| Crystal | Symmetry | Case | Functional | Remark | Result | experiment |
|---|---|---|---|---|---|---|
| KCsF2 | Fm-3m, #225 | - | r2SCAN+rVV10 | - | lowest optical vibration 110 cm⁻¹; width of negative permittivity between 30 and 330 cm⁻¹ 152 cm⁻¹ | - |
| NiHf3H4 | P4/mmm, #123 | - | r²SCAN | - | highest vibration at Γ, without the longitudinal shift 1350 cm⁻¹; lowest optical vibration 75 cm⁻¹; frequency of H in step with its own copies 1208 cm⁻¹ | - |
| In4Cd5Ag2Se12 | P21, #4 | - | r2SCAN+rVV10 | - | density 5.48 g/cm³; energy above competing phases 29 meV/atom; cohesive energy 3.05 eV/atom | - |
| SnIBr | Pnma, #62 | - | optB86b-vdW | - | volume 34 Å³ per atom | - |
| calcite-type ScBO3 | - | - | DD-r2SCANH | - | excess of the least direct gap over the band gap by DD-r2SCANH 0.00 eV | - |
| Bi4RuBr2 | C2/m, #12 | - | HSE06 | - | calculated band gap 1.0 eV | - |
| CdHgMgY | F-43m, #216 | - | r²SCAN | - | phonon-limited resistivity at 300 K 12 μΩ cm | - |
| Ba2Na2P | P-3m1, #164 | - | optB86b-vdW | - | density 2.56 g/cm³; states at Fermi level 0.51 per eV per atom | - |
| Mg3GaN | Pm-3m | - | anisotropic Eliashberg theory in PBEsol | - | superconducting temperature by anisotropic Eliashberg theory 0.0 K | - |
| K2AgVS4 | Fddd | - | r2SCAN+rVV10 | - | magnetic moment 0.0 μB per atom | - |
| YSc3(BO3)4 | R32 | - | r2SCAN+rVV10 | - | magnetic moment 0.0 μB per atom | - |
| RbCl5 | Fmm2, #42 | - | r²SCAN | - | formation energy -0.8 eV per atom | - |
| TlSbS2 | C2/c, #15 | - | HSE06 | - | calculated band gap 1.3 eV | TlSbS2 (P-1): band gap 1.42 eV (thermal gap, conductivity vs temperature) |
| AuLiS | Fddd, #70 | - | r2SCAN+D4 | - | density 6.97 g/cm³; energy above competing phases -8 meV/atom | - |
| CaHg2S2Br2 | I212121 | temperature: 300 | Boltzmann equation in PET-MAD, on a structure that the potential relaxed and DFT didn't | - | mean lattice thermal conductivity at 300 K by the Boltzmann equation in a learned potential 0.56 W/(m K); lattice thermal conductivity in its best direction at 300 K by the Boltzmann equation in a learned potential 0.83 W/(m K); lattice thermal conductivity in its worst direction at 300 K by the Boltzmann equation in a learned potential 0.43 W/(m K); ratio of the best direction's lattice thermal conductivity to the worst's at 300 K by the Boltzmann equation in a learned potential 1.94; mean lattice thermal conductivity with one isotope of each element at 300 K by the Boltzmann equation in a learned potential 0.57 W/(m K); mean width of the phonons, as a share of their frequency, at 300 K by the Boltzmann equation in a learned potential 2.6 % | - |
| RhMgH | P4/mmm, #123 | - | r2SCAN+rVV10 | - | highest plasma frequency of any direction 7.39 eV; difference between the highest and the lowest plasma frequency 2.33 eV | - |
| WSbAsO6 | Pc, #7 | - | r²SCAN | - | volume 14 Å³ per atom | - |
| ferroelectric RDP (RbH2PO4) | - | - | r2SCAN+rVV10 | - | formation energy -2.0 eV per atom | RbH2PO4 (I-42d): formation enthalpy -1569.7 kJ/mol (298 K) |
| Mg5SrSb2As2 | P-3m1, #164 | - | r2SCAN+rVV10 | - | electron effective mass 0.38 electron masses | - |
| LiSbO3 | Pnna, #52 | - | r²SCAN | - | formation energy -1.9 eV per atom | - |
| Hf2ThB6 | P6/mmm, #191 | - | phonons alone in r2SCAN, at 300 K | - | mean free path of electrons at 300 K in r2SCAN 38.5 nm | - |
| MoO2Br2 | Cc | - | HSE06 | - | calculated least direct gap 2.14 eV | - |
| TaK2SbO6 | Fm-3m, #225 | - | HSE06 | - | calculated band gap 4.4 eV | - |
| RhRb3F6 | Fm-3m, #225 | - | r2SCAN+rVV10 | - | magnetic moment 0.0 μB per atom | - |
| NaHTe | P21/m, #11 | - | HSE06 | - | calculated least direct gap 3.03 eV | - |
| AuLi3 | Fm-3m, #225 | - | phonons alone in PBEsol, at 300 K | - | mean free path of electrons at 300 K 6.1 nm | - |
| AcPbTe | I4/mmm, #139 | - | r²SCAN | - | width of the hyperbolic range of photon energy 1.01 eV; chroma C* 9; lightness L* 62; redness a* 9; yellowness b* 0.00; least plasma energy over polarisations 1.00 eV | - |
| CuScSi | P63/mmc, #194 | - | r2SCAN, for the best-conducting or the mean polarisation | above a zero of ε1 at 0.96 eV that is too damped to count | energy of the lowest plasmon for the best-conducting or the mean polarisation 16.07 eV | - |
| Ga2Ir2RhLa | Cmmm, #65 | - | PBEsol | - | logarithmic mean energy of the phonons that couple 9.0 meV; London penetration depth without defects 50 nm; coherence length without defects 89 nm; spread of the superconducting gap over the Fermi surface 95 %; product of λ and the phonons' mean square energy 120 meV²; depairing current density without defects 46 MA/cm² | - |
| Pd2SbI2 | R3m | - | PBE | - | magnetic moment 0.0 μB per atom | - |
| LaBaSb | I4/mmm, #139 | - | r2SCAN+rVV10 | - | density 5.81 g/cm³; energy above competing phases 24 meV/atom; cohesive energy 4.17 eV/atom; states at Fermi level 0.93 per eV per atom | - |
| TaHfCN | R3m, #160 | - | r²SCAN | - | density 14.00 g/cm³; cohesive energy 7.92 eV/atom; states at Fermi level 0.29 per eV per atom | - |